Simulation summary

BaSrCu2Si2 (space group P-6m2) (on the lattice of BaSrAu2Si2) was studied in r2SCAN, where its mean NN distance equals 2.811 Å and its average distance from the Cu site to its 3 nearest neighbors equals 2.488 Å.
Within PBEsol, tetragonal ordered Mg0.25Cd0.75Te (space group P-4m2) (at the lattice parameters of MgZn3Te4) is found to have a mean NN distance of 2.662 Å and an average distance from the Cd site to its 4 nearest neighbors of 2.680 Å.